Calculations on substitutional titanium on the niobium site in trigonal NbW3Mo2C3 (P3m1, no. 156) (1 in 4) with MACE-MPA-0 (machine-learned potential) yield an energy of substitution of -0.56 eV.